Calculated properties

According to DD-PBE0 on HSE06 geometries, Ga on a lattice site complexed with a Cr interstitial in c-silicon (charge 0, spin 5/2, about C3v symmetry, nucleus: Cr with 9 Si at 2.50 to 2.76 Å and 1 Ga at 2.51 Å, part of the defect and with the most spin) (remark: not checked against measurements) has a ⁵³Cr quadrupole coupling constant of 2.71 MHz.
According to PBEsol on HSE06 geometries, Cr on Al's site in wurtzite AlN (P63mc) (charge -2, spin 5/2, about C3v symmetry, nucleus: Cr with 4 N at 2.13 to 2.15 Å, part of the defect and with the most spin) (remark: not checked against measurements) has a ⁵³Cr quadrupole coupling constant of 0.86 MHz.
At the PBEsol on HSE06 geometries level, Cr replacing Mg in B1 magnesium oxide (charge +1, spin 3/2, about Oh symmetry, nucleus: Cr with 6 O at 2.02 Å, part of the defect and with the most spin) (remark: not checked against measurements) shows a ⁵³Cr quadrupole coupling constant of 0.00 MHz.